| Compound | System | Theory | Remark | Energy penalty for distortion of the host sheet [eV] | net spin magnetic moment μs [μB] |
|---|---|---|---|---|---|
| one N atom + pristine 1L-WS2 (1H phase, no substrate) | at the top of the permeation barrier | r2SCAN+rVV10 | bonds of the sheet break open | 2.38 | 1 |